Calculated properties

With r²SCAN molecular dynamics, we obtain for one impact of a neutral 5 eV H atom on pristine molybdenum (110) surface (incident along the normal, on a line that passes 0.87 Å from Mo at the top and 0.84 Å from Mo 2.1 Å below the top, slab at 0 K) (remark: the total energy wasn't well conserved; one trajectory, not a mean; leaves out the loss to the electrons, which may be larger) a peak recoil kinetic energy of any single Mo atom in the slab of 0.11 eV.